CsVSe2 (space group C2/c) by r²SCAN (remark: without LO-TO splitting) → highest zone-center phonon 352 cm⁻¹
NbW (space group #227) by PET-OMat-S (machine-learned potential) (remark: without LO-TO splitting) → highest zone-center phonon 243 cm⁻¹